{"formula": "single bismuth adatom at an A-type step, with its square microfacet, on Hf(0001)", "xc": "DFT (PBEsol)", "shortest distance to an Hf atom at the bottom of the step [angstrom]": 3.05, "magnitude of the Hirshfeld spin moment at the step's foot [μB]": 0.00}